DFT results

Formula & System & Method & Remark & ΔE$_{seg}$ from a substitutional site in bulk RhAl (negative = attractive) [eV] \\
\hline
S substituting for Al at the coincidence interface of RhAl(110) with O-terminated α-quartz SiO2(0001) & substituting on the most open Al site, one solute atom per 1.25 nm², matched at 10:6 surface cells, rotated by 0°, SiO2 strained by 0.9% and -1.1% & r²SCAN & not checked against measurements; an idealized interface, with no sites tried inside the SiO2; the partner has distorted; a lower structure may exist & -2.17 \\
Co→Al substitution (Co in place of Al) at the Σ3 (111)[1$\bar{1}$0] symmetric tilt GB in CsCl-structure RhAl & substituting on the most open Al site, one solute atom per 0.61 nm² & r²SCAN & not checked against measurements & -0.26 \\